crystal  system  method  remark  infrared intensity (per cell, summed over both in-plane directions) [km/mol]
α-cristobalite SiO₂(101) slab bearing 4.9 NH₂ per square nanometer of surface  band of the Hf-N stretch of N bonded to two C and Hf (mixed with the rock of CH3 bonded to C; rock of CH3 bonded to N; 2 modes per cell) at the reacting site after the step N-H* + Hf(NEtMe)4 → N-Hf(NEtMe)3* + HNEtMe, A_cell = 1.6 nm²  PBEsol  not checked against measurements; one of several forms of this termination; the product may have lower forms; rough, from few k-points  140
H/Si(110) (H-capped everywhere but the reacting site)  band of the bend of SiH bonded to three Si (4 modes per cell) at the reacting site after the step SbH3(g) → SbH2* + H* (at two bonded surface atoms (bare Si and bare Si)), A_cell = 1.3 nm²  PBEsol  not checked against measurements; the product may have lower forms; rough, from few k-points  1100